Calculated properties

[HSE06] Al4AuCu3 (P4/mmm, No. 123): density of states within about 0.2 eV of the Fermi level = 0.255 states/eV per atom
[PBEsol] Ru2SiV (Fm-3m, No. 225) (remark: not the ground state): volume = 13 Å³/atom
[r2SCAN] InGaSe3 (Cc): lattice constant a = 6.984 Å, lattice constant b = 12.07 Å, lattice constant c = 7.004 Å, density = 5.082 g/cm³, mean distance to the nearest neighbour = 2.426 Å, β of the conventional cell = 111.1 °
[B3PW91] GaIn3SSe3 (R3m, No. 160), under 3 GPa: calculated band gap = 1.5 eV